DFT results

According to HSE06, vanadium (V, which isn't a vacancy) on Ga's site in alpha-Ga2O3 (R-3c) has a closest vanadium–oxygen distance, charge state +2 of 1.73 Å, a magnitude of the V displacement from its lattice site for defect charge +2 of 0.00 Å, a closest vanadium–oxygen distance, charge state +1 of 1.76 Å, a magnitude of the V displacement from its lattice site for defect charge +1 of 0.06 Å, a closest vanadium–oxygen distance, charge state 0 of 1.96 Å and a magnitude of the V displacement from its lattice site for defect charge 0 of 0.04 Å.
According to HSE06, Nb-site vanadium in zeta-Nb2O5 (remark: this charge state isn't settled) has a closest vanadium–oxygen distance, charge state +4 of 1.59 Å and a magnitude of the V displacement from its lattice site for defect charge +4 of 0.41 Å.
At the HSE06 level, Sc-site vanadium in C-type Sc2O3 (24d Wyckoff site with 6 oxygen neighbors, average site–O distance 2.12 Å) shows a closest vanadium–oxygen distance, charge state -1 of 2.14 Å and a magnitude of the V displacement from its lattice site for defect charge -1 of 0.02 Å.
According to HSE06, Li-site vanadium in ferroelectric NbLiO3 has a closest vanadium–oxygen distance, charge state +4 of 1.75 Å, a magnitude of the V displacement from its lattice site for defect charge +4 of 0.07 Å, a closest vanadium–oxygen distance, charge state +3 of 1.77 Å, a magnitude of the V displacement from its lattice site for defect charge +3 of 0.16 Å, a closest vanadium–oxygen distance, charge state +2 of 1.96 Å and a magnitude of the V displacement from its lattice site for defect charge +2 of 0.14 Å.
At the r²SCAN level, vanadium (V, which isn't a vacancy) on Ta's site in ferroelectric LiTaO3 (R3c) shows a closest vanadium–oxygen distance, charge state +4 of 1.67 Å, a magnitude of the V displacement from its lattice site for defect charge +4 of 0.64 Å, a closest vanadium–oxygen distance, charge state +3 of 1.72 Å, a magnitude of the V displacement from its lattice site for defect charge +3 of 0.59 Å, a closest vanadium–oxygen distance, charge state +2 of 1.72 Å and a magnitude of the V displacement from its lattice site for defect charge +2 of 0.33 Å.
According to DD-RSH-CAM, Si-site vanadium in zircon (ZrSiO4) has a closest vanadium–oxygen distance, charge state -2 of 1.92 Å, a magnitude of the V displacement from its lattice site for defect charge -2 of 0.01 Å, a closest vanadium–oxygen distance, charge state -3 of 1.91 Å and a magnitude of the V displacement from its lattice site for defect charge -3 of 0.03 Å.